{"formula": "N replacing O near the interface of SiO2 on the polar Al0.25Ga0.75N surfaces", "case": "2.1 Å into the amorphous SiO2 from interface 2, the N face, (000-1), of Al0.25Ga0.75N against SiO2, at a site bonded to 1 Ga + 1 Si, Fermi level at the VBM of Al0.25Ga0.75N, against N2 molecules and O2 molecules", "xc": "HISS", "remark": "one site in one model; not checked against measurements", "formation energy of the defect with charge q = +2 [eV]": 2.19, "formation energy of the defect with charge q = +1 [eV]": 3.37, "formation energy of the defect with charge q = 0 [eV]": 5.20, "formation energy of the defect with charge q = -1 [eV]": 7.72}